Calculated properties

At the optB88-vdW level, NbMo2Se2Te4 [P3m1] (-1.5% biaxial strain in the (0001) plane) shows an average DOS within approximately ±0.2 eV of the Fermi level of 0.477 states/eV per atom. According to TASK, BaLa2Se3 [P-3m1, no. 164] has an average DOS within approximately ±0.2 eV of the Fermi level of 0.405 states/eV per atom. According to DFT (r2SCAN), BaTi2N3 [Immm, no. 71] has an average DOS within approximately ±0.2 eV of the Fermi level of 0.375 states/eV per atom, an isotropically averaged Drude plasma energy of 3.131 eV and a bulk resistivity × MFP, directional mean of 19.17 10⁻¹⁶ Ω m². According to DFT (r2SCAN), Ba2Zn2SiPb [P-6m2] (+2.25% shear strain between [1-100] and [11-20]) has an average DOS within approximately ±0.2 eV of the Fermi level of 0.280 states/eV per atom, a total energy per atom referenced to zero strain of 1.546 meV atom⁻¹ and a shear stress σs of 0.716 GPa. According to DFT (LDA), MnFe2Ni3 [P4/mmm, no. 123] has an average DOS within approximately ±0.2 eV of the Fermi level of 1.106 states/eV per atom, a spin polarization P close to the Fermi level of -53.38 % and a highest spin moment of any atom of 3.219 Bohr magnetons. According to MS-B86bl, Ni2Cd3 [P-3m1, no. 164] (on the lattice of Pd2Cd3) has an average DOS within approximately ±0.2 eV of the Fermi level of 0.646 states/eV per atom. According to DFT (r2SCAN), LuPd2Sn [Fm-3m, no. 225] (+1.5% shear strain between [001] and [110]) has an average DOS within approximately ±0.2 eV of the Fermi level of 0.409 states/eV per atom, a Fermi-surface average of vF of 6.092 10⁵ m/s, an isotropically averaged Drude plasma energy of 4.939 eV, a bulk resistivity × MFP, directional mean of 13.57 10⁻¹⁶ Ω m², a total energy per atom referenced to zero strain of 0.504 meV atom⁻¹ and a shear stress σs of 0.599 GPa. At the optB88-vdW level, WFe2Ni [P4/mmm, no. 123] (at 7.5 GPa) shows an average DOS within approximately ±0.2 eV of the Fermi level of 0.824 states/eV per atom, a Fermi-surface average of vF of 2.661 10⁵ m/s, a spin polarization P close to the Fermi level of -37.79 % and a highest spin moment of any atom of 1.044 Bohr magnetons. At the AM05 level, CdGaBiSe [R3m, no. 160] shows an average DOS within approximately ±0.2 eV of the Fermi level of 0.036 states/eV per atom. According to DFT (r2SCAN), Lu4PAsBi2 [P2/m, no. 10] has an average DOS within approximately ±0.2 eV of the Fermi level of 0.156 states/eV per atom. According to BEEF-vdW, Sc2Te [I4/mmm, no. 139] (+1.5% biaxial strain in the (001) plane) has an average DOS within approximately ±0.2 eV of the Fermi level of 1.086 states/eV per atom, a total energy per atom referenced to zero strain of 3.399 meV atom⁻¹ and an average in-plane stress (σxx + σyy)/2 (tensile > 0) of 1.534 GPa. At the DFT-PBEsol level, Ir2CuZn3 [Cmmm] (on the lattice of Ir2AuZn3) shows an average DOS within approximately ±0.2 eV of the Fermi level of 0.210 states/eV per atom. According to optB86b-vdW+U, half-Heusler ErPtBi (+2% biaxial strain in the (001) plane) has an average DOS within approximately ±0.2 eV of the Fermi level of 1.068 states/eV per atom, a Fermi-surface average of vF of 0.375 10⁵ m/s, a spin polarization P close to the Fermi level of -93.66 % and a highest spin moment of any atom of 2.993 Bohr magnetons. At the WC level, Y3Sb2Se [P-3m1, no. 164] shows an average DOS within approximately ±0.2 eV of the Fermi level of 0.309 states/eV per atom. According to DFT-PBEsol, In3Sc2Os [P4/mmm, no. 123] has an average DOS within approximately ±0.2 eV of the Fermi level of 0.518 states/eV per atom. At the r²SCAN+SOC level, Ba2RhCu2 [R-3m, no. 166] shows an average DOS within approximately ±0.2 eV of the Fermi level of 0.739 states/eV per atom.